Relaxed structures from a DFT study of these cases:
- an O vacancy with 2 N in place of 2 O beside it near the interface of SiO2 on the polar faces of GaN
- an O vacancy near the interface of SiO2 on the polar faces of GaN

They can include metastable forms and reference structures, such as a clean host or a free molecule. Learned potentials proposed many of the starting structures, and made any amorphous part.

A periodic cell (Ga79H6N77O70Si33, charge +4), relaxed in r2SCAN:
265
Lattice="11.4786 0 0 -0.4415 11.4701 0 0.483 -0.349 25.1699" pbc="T T T"
N 2.289 8.882 0.424
N 8.453 7.237 0.514
N 4.594 11.147 0.591
N 9.379 4.215 0.702
N 6.246 4.915 0.739
N 3.217 5.767 0.706
N 0.111 6.511 0.718
N 5.406 8.048 0.672
N 1.883 0.492 0.844
N 10.706 9.602 0.827
N 7.723 10.384 0.838
N 10.313 1.22 0.91
N 7.197 1.959 0.893
N 1.006 3.502 0.851
N 4.108 2.76 0.96
Ga 1.877 7.095 1.242
Ga 10.25 7.773 1.234
Ga 4.066 9.383 1.187
Ga 3.718 0.919 1.32
Ga 8.011 5.463 1.252
Ga 4.993 6.237 1.347
Ga 7.19 8.583 1.312
Ga 1.024 10.125 1.311
Ga 6.758 0.148 1.363
Ga 8.976 2.465 1.425
Ga 2.76 4.032 1.423
Ga 11.117 4.771 1.355
Ga 0.562 1.738 1.493
Ga 5.88 3.22 1.51
Ga 9.451 10.925 1.489
N 1.897 7.089 3.236
N 10.251 7.822 3.24
N 4.088 9.359 3.203
N 6.753 0.165 3.343
N 3.677 0.933 3.321
N 11.146 4.764 3.33
N 8.061 5.533 3.257
N 4.985 6.296 3.3
N 7.187 8.578 3.277
N 1.019 10.114 3.289
N 0.582 1.72 3.429
N 8.954 2.478 3.396
N 5.872 3.229 3.435
N 2.766 4.018 3.369
N 9.417 10.891 3.429
Ga 1.917 0.424 3.942
Ga 9.374 4.279 3.948
Ga 6.313 5.038 3.948
Ga 3.213 5.816 3.915
Ga 0.122 6.57 3.869
Ga 8.508 7.301 3.904
Ga 5.406 8.09 3.885
Ga 2.351 8.853 3.9
Ga 10.74 9.582 3.927
Ga 7.632 10.357 3.944
Ga 4.541 11.12 3.921
Ga 10.289 1.216 4.008
Ga 7.195 1.944 3.993
Ga 4.088 2.719 3.971
Ga 1.002 3.517 3.982
N 1.906 0.439 5.929
N 4.093 2.736 5.944
N 1.005 3.509 5.944
N 9.376 4.283 5.933
N 6.305 5.046 5.914
N 3.226 5.815 5.878
N 0.132 6.58 5.864
N 8.514 7.32 5.891
N 5.419 8.094 5.879
N 2.357 8.867 5.885
N 10.745 9.61 5.915
N 7.636 10.372 5.931
N 4.547 11.134 5.908
N 10.293 1.215 5.998
N 7.191 1.966 5.961
Ga 6.746 0.178 6.521
Ga 3.674 0.943 6.525
Ga 0.604 1.721 6.538
Ga 8.949 2.498 6.534
Ga 5.865 3.267 6.525
Ga 2.777 4.045 6.508
Ga 11.158 4.8 6.484
Ga 8.049 5.556 6.544
Ga 4.981 6.313 6.525
Ga 1.907 7.081 6.483
Ga 10.277 7.831 6.5
Ga 7.181 8.581 6.506
Ga 4.115 9.361 6.535
Ga 1.034 10.126 6.514
Ga 9.41 10.874 6.506
N 1.923 7.088 8.443
N 6.754 0.196 8.507
N 3.684 0.953 8.515
N 5.866 3.277 8.507
N 2.764 4.065 8.465
N 11.158 4.805 8.451
N 8.035 5.559 8.539
N 4.99 6.302 8.507
N 10.27 7.856 8.504
N 7.184 8.586 8.49
N 4.13 9.373 8.547
N 1.044 10.145 8.518
N 9.418 10.885 8.536
N 0.615 1.722 8.589
N 8.949 2.497 8.551
Ga 10.293 1.218 8.998
Ga 0.169 6.584 9.025
Ga 1.963 0.427 9.149
Ga 7.146 1.984 9.093
Ga 4.072 2.784 9.05
Ga 1.02 3.578 9.076
Ga 9.405 4.323 9.063
Ga 8.497 7.333 9.123
Ga 5.441 8.053 9.137
Ga 2.345 8.837 9.107
Ga 10.778 9.621 9.077
Ga 7.613 10.365 9.065
Ga 4.566 11.172 9.131
Ga 6.271 5.039 9.21
Ga 3.228 5.825 9.156
N 4.027 2.815 10.953
N 9.406 4.303 11.035
N 0.175 6.618 10.951
N 7.646 10.371 11.022
N 7.16 1.992 11.125
N 0.966 3.581 11.078
N 3.22 5.837 11.096
N 5.445 8.056 11.146
N 2.363 8.859 11.072
N 10.296 1.223 11.177
N 8.511 7.334 11.156
N 10.807 9.649 11.187
N 4.594 11.187 11.204
N 1.983 0.47 11.278
N 6.244 5.017 11.262
Ga 0.629 1.774 11.371
Ga 8.932 2.536 11.363
Ga 10.317 7.819 11.444
Ga 4.129 9.364 11.436
Ga 9.397 10.874 11.402
Ga 5.744 3.194 11.72
Ga 11.153 4.896 11.651
Ga 8.041 5.518 11.75
Ga 6.835 0.199 11.792
Ga 3.8 1.107 11.755
Ga 2.76 4.08 11.768
Ga 1.899 7.07 11.815
Ga 7.185 8.619 11.771
Ga 1.136 10.106 11.872
Ga 4.907 6.319 11.952
O 4.927 2.007 13.211
H 2.673 3.952 13.289
H 1.722 7.044 13.326
O 10.984 5.525 13.366
O 7.424 0.134 13.512
O 8.325 5.272 13.516
O 7.049 8.9 13.556
O 1.428 9.848 13.647
O 4.789 6.439 13.783
Si 9.695 5.482 14.296
Si 7.106 10.264 14.408
N 11.018 0.922 14.635
Si 4.933 2.412 14.81
O 6.09 3.563 14.914
Si 10.035 9.446 14.916
Si 2.346 9.528 14.929
O 3.16 8.137 14.979
O 3.46 10.712 14.976
Si 3.965 6.731 15.141
O 8.649 10.291 15.055
O 3.456 2.939 15.254
O 9.887 4.197 15.319
O 9.62 6.793 15.309
N 10.866 1.71 15.375
O 2.839 5.546 15.351
O 6.01 10.275 15.593
O 5.364 1.207 15.779
O 0.946 3.698 15.848
Si 2.572 4.093 15.966
O 7.409 5.673 16.018
Si 4.669 11.093 15.999
O 1.369 9.6 16.228
Si 10.928 3.555 16.302
Si 6.765 4.186 16.252
Si 8.514 6.743 16.519
O 4.839 6.783 16.548
O 10.354 9.632 16.703
O 8.098 8.294 16.823
O 7.858 3.16 16.876
O 5.586 4.402 17.331
O 2.763 4.06 17.531
Si 0.455 9.507 17.529
O 4.209 10.755 17.498
Si 8.845 9.512 17.587
O 10.329 3.201 17.72
O 7.965 10.839 17.74
Si 5.277 5.914 17.877
O 9.166 6.213 17.896
Si 8.723 3.074 18.25
O 0.511 8.09 18.267
O 0.646 10.792 18.474
O 6.651 6.368 18.666
Si 2.783 4.834 18.946
O 4.079 5.816 18.947
Si 4.8 -0.207 19.044
O 8.579 1.656 18.956
O 9.511 9.213 19.008
Si 7.915 0.189 19.102
O 1.448 5.739 19.095
Si 8.14 5.867 19.142
O 6.338 0.251 19.196
O 3.914 1.133 19.236
O 8.29 4.248 19.264
Si 0.994 7.212 19.584
O 2.856 3.627 19.978
O 3.945 10.016 19.995
Si 1.091 -0.152 20.06
O 2.275 7.956 20.198
O 1.608 1.357 20.267
Si 3.09 2.065 20.299
Si 9.437 10.069 20.428
O 8.042 10.87 20.389
O 8.616 6.617 20.464
O 10.59 11.184 20.517
O 11.24 7.028 20.622
Si 2.809 9.309 20.924
O 1.548 10.331 20.942
Si 9.812 7.299 21.333
O 9.582 8.894 21.484
O 3.944 2.157 21.649
O 5.347 0.041 22.311
O 3.198 8.915 22.44
Si 4.837 1.477 22.802
O 9.673 6.722 22.846
O 5.725 8.973 23.374
O 6.053 2.249 23.55
O 4.918 4.48 23.494
O 11.074 4.585 23.536
O 2.325 5.066 23.542
O 1.086 7.667 23.506
O 9.762 2.237 23.624
O 8.366 4.435 23.63
O 6.976 6.581 23.644
O 1.122 1.216 23.72
O 7.795 -0.234 23.791
O 4.274 6.928 23.787
Si 2.26 8.716 23.776
O 8.341 8.65 23.805
O 1.642 10.228 23.846
Ga 5.61 10.71 23.759
O 9.92 10.672 23.809
Ga 0.759 5.906 23.925
Si 8.526 7.062 23.947
O 3.707 1.047 23.95
Si 9.791 3.78 24.041
Ga 6.604 4.019 23.95
Ga 10.858 0.915 24.098
Si 3.776 5.4 24.073
Si 5.733 7.578 24.066
Si 8.455 10.185 24.234
Si 2.31 0.303 24.251
H 7.659 1.582 25.035
H 1.495 3.1 24.996
H 11.132 9.38 24.98
H 4.67 2.444 25.114

A periodic cell (Ga79H6N77O70Si33, charge +2), relaxed in r2SCAN:
265
Lattice="11.4786 0 0 -0.4415 11.4701 0 0.483 -0.349 25.1699" pbc="T T T"
N 8.482 7.286 0.523
N 2.321 8.911 0.455
N 4.617 11.193 0.633
N 9.405 4.253 0.735
N 5.434 8.085 0.717
N 6.271 4.951 0.765
N 3.24 5.801 0.756
N 0.136 6.545 0.764
N 1.921 0.53 0.868
N 10.34 1.256 0.938
N 7.227 1.995 0.921
N 1.036 3.536 0.888
N 10.74 9.642 0.853
N 7.745 10.421 0.854
N 4.143 2.792 0.998
Ga 4.094 9.423 1.23
Ga 8.037 5.508 1.278
Ga 1.902 7.133 1.291
Ga 10.279 7.814 1.274
Ga 7.221 8.621 1.349
Ga 1.062 10.16 1.343
Ga 6.786 0.184 1.405
Ga 3.748 0.955 1.384
Ga 11.146 4.805 1.399
Ga 5.022 6.272 1.391
Ga 0.592 1.768 1.526
Ga 9.006 2.503 1.466
Ga 5.914 3.259 1.548
Ga 2.792 4.063 1.47
Ga 9.477 10.959 1.517
N 4.126 9.397 3.247
N 8.099 5.574 3.287
N 5.023 6.333 3.34
N 1.932 7.126 3.28
N 10.285 7.86 3.275
N 7.226 8.616 3.309
N 1.057 10.15 3.316
N 6.792 0.199 3.378
N 3.715 0.966 3.371
N 8.991 2.513 3.427
N 2.805 4.05 3.411
N 11.183 4.797 3.367
N 0.62 1.751 3.456
N 5.912 3.262 3.47
N 9.452 10.925 3.451
Ga 0.155 6.606 3.919
Ga 5.449 8.129 3.937
Ga 1.95 0.456 3.997
Ga 7.235 1.975 4.043
Ga 4.128 2.753 4.026
Ga 1.038 3.546 4.028
Ga 9.409 4.314 3.994
Ga 6.354 5.073 3.993
Ga 3.252 5.852 3.963
Ga 8.545 7.341 3.956
Ga 2.387 8.894 3.951
Ga 10.777 9.622 3.972
Ga 7.673 10.394 3.997
Ga 4.585 11.154 3.981
Ga 10.327 1.248 4.053
N 3.274 5.849 5.918
N 0.173 6.615 5.905
N 8.556 7.361 5.937
N 5.473 8.133 5.925
N 2.399 8.909 5.928
N 10.79 9.648 5.944
N 1.947 0.467 5.972
N 10.339 1.247 6.02
N 7.24 1.993 6.001
N 4.141 2.766 5.989
N 1.048 3.537 5.978
N 9.42 4.315 5.968
N 6.352 5.078 5.951
N 7.687 10.408 5.968
N 4.601 11.168 5.962
Ga 11.203 4.829 6.536
Ga 1.952 7.12 6.527
Ga 6.806 0.206 6.6
Ga 3.715 0.968 6.584
Ga 0.64 1.748 6.606
Ga 9.002 2.523 6.596
Ga 5.92 3.295 6.578
Ga 2.818 4.075 6.555
Ga 8.097 5.592 6.596
Ga 5.034 6.351 6.574
Ga 10.322 7.879 6.562
Ga 7.234 8.632 6.586
Ga 4.16 9.392 6.596
Ga 1.066 10.159 6.591
Ga 9.46 10.912 6.581
N 5.928 3.303 8.548
N 2.812 4.092 8.498
N 11.213 4.83 8.492
N 5.053 6.345 8.545
N 1.979 7.127 8.472
N 10.323 7.906 8.544
N 6.831 0.219 8.58
N 3.73 0.971 8.56
N 0.662 1.745 8.616
N 9.008 2.521 8.582
N 8.088 5.594 8.575
N 7.249 8.65 8.567
N 4.18 9.398 8.592
N 1.074 10.173 8.584
N 9.482 10.926 8.558
Ga 10.345 1.234 9.136
Ga 4.127 2.809 9.082
Ga 1.069 3.585 9.138
Ga 9.453 4.343 9.109
Ga 0.219 6.624 9.054
Ga 1.999 0.456 9.229
Ga 7.217 2.014 9.165
Ga 3.283 5.859 9.182
Ga 8.559 7.37 9.18
Ga 5.508 8.094 9.207
Ga 2.387 8.874 9.172
Ga 10.796 9.678 9.223
Ga 7.732 10.424 9.222
Ga 4.631 11.197 9.185
Ga 6.323 5.07 9.26
N 4.087 2.829 10.969
N 0.247 6.649 10.959
N 1.035 3.588 11.132
N 9.453 4.34 11.063
N 3.288 5.864 11.101
N 2.414 8.89 11.132
N 10.352 1.278 11.169
N 7.23 2.022 11.202
N 8.573 7.362 11.184
N 5.526 8.099 11.225
N 7.806 10.45 11.167
N 4.659 11.202 11.218
N 2.023 0.476 11.347
N 6.289 5.042 11.293
N 10.824 9.673 11.27
Ga 0.664 1.787 11.533
Ga 9.009 2.578 11.464
Ga 10.383 7.828 11.513
Ga 4.181 9.389 11.485
Ga 11.22 4.923 11.659
Ga 3.839 1.109 11.773
Ga 5.794 3.209 11.756
Ga 2.832 4.107 11.784
Ga 8.091 5.559 11.786
Ga 1.96 7.084 11.846
Ga 7.295 8.681 11.829
Ga 6.9 0.212 11.854
Ga 4.955 6.341 12
Ga 1.131 10.107 11.977
Ga 9.534 11 11.966
O 4.918 1.905 13.188
H 2.844 3.987 13.299
O 10.966 5.63 13.309
H 1.821 6.917 13.346
O 7.342 0.09 13.62
O 8.307 5.353 13.55
O 7.293 8.896 13.634
N 10.9 -0.169 13.714
O 1.337 9.527 13.686
O 4.723 6.427 13.819
Si 9.741 5.238 14.265
Si 7.022 10.217 14.497
O 9.898 3.662 14.689
Si 4.886 2.317 14.778
O 6.006 3.513 14.792
O 3.336 10.611 14.936
Si 2.258 9.383 14.989
N 10.66 1.1 15.203
O 3.418 2.79 15.235
Si 3.873 6.577 15.191
O 3.069 7.999 15.168
O 2.765 5.366 15.319
Si 9.918 10.967 15.28
O 0.871 3.341 15.435
O 9.819 6.286 15.508
O 5.796 10.069 15.524
O 8.393 10.397 15.476
O 5.337 1.091 15.72
Si 10.846 2.766 15.65
Si 2.367 3.879 15.831
Si 4.541 10.999 15.96
O 7.417 5.521 16.089
Si 6.727 4.047 16.152
O 1.342 9.617 16.302
Si 8.6 6.559 16.524
O 7.779 2.919 16.61
O 4.79 6.556 16.571
O 8.194 8.133 16.578
O 10.342 9.991 16.616
O 10.281 2.813 17.194
O 5.536 4.151 17.247
Si 8.628 9.528 17.266
O 2.406 3.878 17.426
Si 0.343 9.585 17.533
O 4.106 10.729 17.482
O 7.437 10.524 17.727
Si 8.774 2.786 17.884
Si 5.205 5.627 17.865
O 9.09 6.231 18.018
O 0.34 8.137 18.236
O 0.607 10.803 18.546
O 8.542 1.389 18.645
O 6.55 6.002 18.747
O 9.39 9.306 18.704
Si 2.547 4.676 18.816
O 8.399 3.961 18.946
O 3.942 5.511 18.857
Si 4.634 -0.224 19.026
Si 7.691 0.059 19.005
O 1.314 5.72 18.968
Si 8.096 5.556 19.108
O 3.668 1.06 19.217
O 6.14 0.32 19.259
Si 0.858 7.18 19.484
O 2.551 3.513 19.917
O 3.802 9.984 19.975
O 2.162 7.884 20.126
Si 0.953 -0.268 20.151
Si 9.244 9.931 20.218
Si 2.904 1.994 20.319
O 7.886 10.793 20.293
O 1.459 1.229 20.478
O 8.563 6.122 20.541
O 10.448 10.955 20.547
O 11.128 6.969 20.555
Si 2.696 9.215 20.891
O 1.411 10.192 21.01
Si 9.662 7.103 21.231
O 9.203 8.65 21.168
O 3.895 2.16 21.586
O 5.284 0.057 22.354
O 3.161 8.802 22.387
Si 4.808 1.532 22.766
O 9.648 6.743 22.826
O 5.701 9.029 23.445
O 6.063 2.294 23.467
O 4.915 4.504 23.55
O 11.08 4.641 23.57
O 2.333 5.129 23.593
O 1.058 7.736 23.591
O 9.795 2.277 23.655
O 8.373 4.451 23.666
O 6.989 6.634 23.675
O 7.803 -0.189 23.812
O 1.139 1.23 23.754
O 4.298 6.96 23.84
Si 2.295 8.733 23.782
O 8.367 8.704 23.793
O 1.792 10.284 23.842
O 9.937 10.707 23.832
Ga 5.611 10.778 23.793
Si 8.544 7.118 23.949
O 3.705 1.186 23.968
Ga 6.612 4.035 23.964
Ga 0.761 5.962 23.968
Ga 10.878 0.946 24.128
Si 9.808 3.819 24.076
Si 3.787 5.439 24.127
Si 5.749 7.623 24.114
Si 8.467 10.23 24.248
Si 2.359 0.358 24.277
H 1.528 3.141 25.033
H 11.163 9.405 25.005
H 7.698 1.613 25.064
H 4.676 2.459 25.15

A periodic cell (Ga79H6N77O70Si33), relaxed in r2SCAN:
265
Lattice="11.4786 0 0 -0.4415 11.4701 0 0.483 -0.349 25.1699" pbc="T T T"
N 2.287 8.861 0.435
N 8.444 7.222 0.521
N 4.577 11.126 0.6
N 9.362 4.199 0.696
N 6.233 4.897 0.745
N 3.206 5.748 0.715
N 0.1 6.496 0.711
N 5.396 8.026 0.687
N 1.869 0.474 0.844
N 0.993 3.485 0.847
N 10.694 9.579 0.822
N 7.704 10.37 0.837
N 10.297 1.205 0.904
N 7.178 1.942 0.894
N 4.091 2.74 0.965
Ga 4.055 9.361 1.221
Ga 3.701 0.899 1.346
Ga 7.997 5.448 1.273
Ga 1.863 7.075 1.266
Ga 10.239 7.752 1.257
Ga 7.179 8.566 1.331
Ga 1.012 10.103 1.321
Ga 6.74 0.13 1.384
Ga 8.957 2.448 1.435
Ga 2.744 4.013 1.442
Ga 11.104 4.755 1.361
Ga 4.979 6.218 1.375
Ga 0.547 1.72 1.5
Ga 5.86 3.201 1.527
Ga 9.437 10.904 1.491
N 1.875 7.061 3.246
N 10.23 7.792 3.24
N 4.066 9.333 3.219
N 6.726 0.14 3.341
N 3.658 0.908 3.325
N 11.124 4.741 3.316
N 8.036 5.513 3.259
N 4.959 6.272 3.314
N 7.164 8.554 3.279
N 1.002 10.085 3.28
N 0.562 1.695 3.418
N 8.927 2.457 3.386
N 5.844 3.208 3.439
N 2.744 3.995 3.373
N 9.395 10.863 3.413
Ga 0.098 6.54 3.906
Ga 8.486 7.281 3.936
Ga 5.386 8.066 3.926
Ga 2.325 8.826 3.938
Ga 10.72 9.555 3.946
Ga 1.893 0.393 3.962
Ga 10.265 1.19 4.019
Ga 7.167 1.918 4.012
Ga 4.059 2.694 4.007
Ga 0.976 3.493 3.999
Ga 9.355 4.259 3.966
Ga 6.289 5.015 3.98
Ga 3.189 5.789 3.96
Ga 7.61 10.334 3.964
Ga 4.518 11.095 3.96
N 1.879 0.398 5.911
N 0.972 3.481 5.928
N 9.35 4.266 5.917
N 6.273 5.021 5.924
N 3.194 5.78 5.908
N 0.102 6.537 5.872
N 8.482 7.3 5.895
N 5.391 8.064 5.896
N 2.323 8.831 5.9
N 10.723 9.571 5.894
N 7.602 10.343 5.913
N 4.516 11.101 5.924
N 10.258 1.186 5.962
N 7.146 1.934 5.952
N 4.051 2.705 5.958
Ga 8.914 2.475 6.537
Ga 11.131 4.757 6.542
Ga 1.864 7.047 6.538
Ga 10.253 7.802 6.546
Ga 9.384 10.835 6.523
Ga 6.723 0.141 6.564
Ga 3.63 0.904 6.572
Ga 0.574 1.686 6.553
Ga 5.828 3.239 6.557
Ga 2.723 4.008 6.567
Ga 8.023 5.532 6.577
Ga 4.951 6.286 6.581
Ga 7.155 8.567 6.557
Ga 4.08 9.326 6.583
Ga 0.994 10.097 6.567
N 6.727 0.152 8.526
N 3.631 0.909 8.53
N 0.586 1.671 8.498
N 8.891 2.485 8.478
N 5.814 3.255 8.51
N 2.691 4.015 8.504
N 11.131 4.735 8.483
N 7.998 5.537 8.532
N 4.952 6.278 8.546
N 1.869 7.045 8.475
N 10.246 7.81 8.493
N 7.149 8.585 8.51
N 1 10.112 8.527
N 9.395 10.833 8.46
N 4.087 9.33 8.563
Ga 10.258 1.178 8.976
Ga 7.114 1.959 9.094
Ga 4.022 2.744 9.076
Ga 9.359 4.288 9.095
Ga 0.105 6.525 9.115
Ga 1.879 0.409 9.236
Ga 0.948 3.448 9.201
Ga 3.173 5.778 9.2
Ga 8.475 7.321 9.169
Ga 5.422 8.037 9.202
Ga 2.287 8.803 9.154
Ga 10.722 9.584 9.172
Ga 7.649 10.357 9.157
Ga 4.526 11.134 9.162
Ga 6.25 5.011 9.255
N 10.198 1.228 10.861
N 3.985 2.77 10.964
N 9.333 4.277 11.049
N 0.1 6.508 11.008
N 7.101 1.975 11.088
N 3.172 5.767 11.123
N 8.449 7.332 11.097
N 2.31 8.796 11.101
N 10.767 9.602 11.133
N 7.708 10.39 11.091
N 0.895 3.378 11.173
N 5.425 8.05 11.211
N 4.548 11.146 11.202
N 1.915 0.421 11.266
Ga 8.901 2.486 11.31
N 6.224 4.982 11.287
Ga 4.064 9.324 11.494
Ga 3.712 1.051 11.724
Ga 5.7 3.156 11.74
Ga 11.127 4.752 11.728
Ga 10.273 7.798 11.675
Ga 9.496 10.96 11.718
Ga 6.817 0.171 11.752
Ga 0.39 1.555 11.822
Ga 2.669 3.989 11.795
Ga 8.029 5.547 11.797
Ga 1.814 6.996 11.839
Ga 7.218 8.635 11.827
Ga 1.042 10.067 11.904
Ga 4.873 6.271 11.955
N 10.931 0.377 13.161
O 4.916 2.065 13.225
H 2.68 3.919 13.32
H 1.72 6.943 13.357
O 7.234 0.242 13.508
O 10.995 4.931 13.535
O 8.458 5.609 13.547
O 10.299 7.567 13.458
O 7.134 9.033 13.604
O 1.526 9.831 13.644
O 4.812 6.308 13.793
Si 9.951 6.085 14.006
Si 7.168 10.421 14.412
Si 10.312 0.364 14.681
Si 4.979 2.488 14.81
O 6.143 3.648 14.864
O 3.296 8.15 14.86
Si 2.45 9.531 14.907
O 3.579 10.719 14.935
O 8.708 10.752 14.944
Si 3.979 6.704 15.115
O 3.527 3.023 15.305
O 2.794 5.588 15.372
O 9.987 6.228 15.627
O 6.125 10.374 15.659
O 5.399 1.28 15.789
N 10.653 1.428 15.842
O 0.949 3.599 15.776
Si 2.513 4.111 15.938
Si 4.743 11.151 15.981
O 7.455 5.822 16.063
Si 6.853 4.313 16.167
O 1.626 9.547 16.291
Si 11.169 2.834 16.365
Si 8.751 6.712 16.523
O 4.842 6.78 16.531
O 8.472 8.323 16.574
O 8.002 3.302 16.7
O 10.606 9.899 16.848
O 5.678 4.426 17.289
Si 9.126 9.539 17.439
O 2.659 4.098 17.525
Si 0.593 9.573 17.504
O 4.244 10.806 17.478
O 10.399 3.438 17.64
O 8.115 10.794 17.65
Si 5.316 5.92 17.846
O 9.166 6.335 18.035
Si 8.815 3.158 18.1
O 0.581 8.146 18.293
O 1.02 10.771 18.527
O 8.631 1.702 18.742
O 6.619 6.388 18.734
Si 8.05 0.2 18.934
Si 2.788 4.861 18.929
O 4.096 5.815 18.898
Si 4.907 -0.211 19.021
O 9.476 9.111 18.973
O 6.462 0.209 19.115
O 8.276 4.248 19.179
O 1.495 5.785 19.217
Si 8.116 5.878 19.168
O 4.042 1.136 19.302
Si 1.007 7.279 19.603
Si 1.248 -0.155 20.049
O 2.952 3.644 19.955
O 4.054 10.007 19.994
O 1.665 1.401 20.238
Si 3.156 2.084 20.288
O 2.26 8.043 20.277
Si 9.493 10.032 20.317
O 8.2 10.993 20.286
O 10.746 11.046 20.435
O 8.582 6.529 20.563
O 11.23 7.081 20.633
Si 2.898 9.369 20.957
O 1.74 10.493 21.071
Si 9.786 7.312 21.324
O 9.509 8.904 21.457
O 3.952 2.183 21.683
O 5.345 0.03 22.329
O 3.263 8.934 22.484
Si 4.832 1.466 22.814
O 9.701 6.754 22.868
O 5.742 8.956 23.399
O 4.911 4.464 23.506
O 11.065 4.576 23.536
O 1.127 7.645 23.492
O 6.045 2.233 23.575
O 9.768 2.228 23.611
O 8.356 4.411 23.62
O 2.321 5.047 23.553
O 1.114 1.19 23.717
O 6.982 6.566 23.658
O 7.779 -0.242 23.792
O 4.28 6.906 23.795
O 8.329 8.643 23.816
Si 2.286 8.703 23.783
Ga 5.595 10.693 23.78
O 9.905 10.66 23.814
Ga 0.752 5.899 23.924
O 1.631 10.199 23.866
O 3.696 1.024 23.953
Si 9.783 3.768 24.042
Ga 6.598 4.005 23.969
Si 8.534 7.06 23.953
Ga 10.849 0.899 24.102
Si 3.77 5.383 24.089
Si 5.737 7.558 24.087
Si 8.439 10.177 24.235
Si 2.301 0.278 24.254
H 7.629 1.562 25.038
H 1.489 3.085 24.993
H 11.124 9.351 24.975
H 4.652 2.421 25.12
